First-principles data

We ran LDA on neutral Al on the Ge site in tetragonal scandium aluminum germanide ScAlGe (space group P4/nmm) (24-atom host supercell, chemical potentials taken from the elemental phases) (remark: doubtful: it includes the strain energy of another functional's geometry) and found that its ΔEf is 0.48 eV. We ran PBEsol on neutral Mg on the Sn site in hexagonal intermetallic Mg3Ir2RhSn3 (space group P-62m) (27-atom host supercell, chemical potentials taken from the elemental phases) (remark: doubtful) and found that its ΔEf is 0.41 eV. When a neutral Sr vacancy in tetragonal intermetallic SrMg6Sn2 (space group P4/mmm) (36-atom host supercell, chemical potentials taken from the elemental phases) is calculated with BEEF-vdW (remark: doubtful: it includes the strain energy of another functional's geometry), the ΔEf is 2.48 eV. When a neutral C interstitial in Mg4Bi3 (space group I-43d) (28-atom cell, Bi-rich) is calculated with r²SCAN+SOC (remark: doubtful: it includes the strain energy of another functional's geometry), the ΔEf is 3.10 eV.